DFT results

[PET-OMat-S (machine-learned potential)] ScRuNiIn (space group F-43m): volume = 16.1 Å³ per atom
[PBEsol] AlSbO3 (space group R3m): calculated band gap = 2.90 eV
[r2SCAN] Ti3Sn (space group Pm-3m), +1.6% (001) biaxial strain, out-of-plane dimension fixed: density of states within about 0.2 eV of the Fermi level = 1.289 states/eV per atom, mean Fermi velocity = 2.075 10⁵ m/s, energy relative to the unstrained cell = 7.168 meV/atom, mean in-plane stress, positive in tension = 3.812 GPa
[SevenNet-0 (machine-learned potential)] Mg2Sn2P3Sb (space group C2): volume = 27.5 Å³ per atom
[PET-OMat-S (machine-learned potential)] HfPtNiZn (space group F-43m), +1% equibiaxial strain in (111): volume = 15.5 Å³ per atom
[LDA (VWN)] Ba2LaS3 (space group P-3m1), fixed Ca2LaS3 cell: density of states within about 0.2 eV of the Fermi level = 0.263 states/eV per atom
[B1WC] Mg2SiGeP4 (space group I-4): calculated band gap = 2.09 eV
[LDA] Ra2ZrSnO6 (space group Fm-3m): volume = 14.3 Å³ per atom
[rVV10] Pb2TeBr2 (space group R-3m), fixed Pb2TeI2 cell (remark: without LO-TO splitting): top optical phonon = 116 cm⁻¹
[GAM] WTaNbAl9 (space group Fmm2): density of states within about 0.4 eV of the Fermi level = 0.326 states/eV per atom
[PET-OMat-S (machine-learned potential)] WRuPtNi (space group I-4m2): lowest optical phonon at the zone centre (negative if imaginary) = 125.4 cm⁻¹
[rMS-RPBEl] cubic calcium hexafluorozirconate, +0.8% equibiaxial strain in (001): energy relative to the unstrained cell = 0.680 meV/atom, mean in-plane stress, positive in tension = 1.067 GPa
[LDA] RbTlSn2Cl6 (space group R3) (remark: doubtful: it relaxed to a cell whose proportions differ from the given one's by over 8%): volume = 28.1 Å³ per atom
[PBEsol] BaMgAu2Zn2 (space group P-3m1): bulk modulus = 63 GPa
[LDA] W (tungsten) (space group Pm-3n) (remark: doubtful): density of states within about 0.2 eV of the Fermi level = 0.313 states/eV per atom
[PBEsol] HfGe (space group P2_1/m): volume = 17.8 Å³ per atom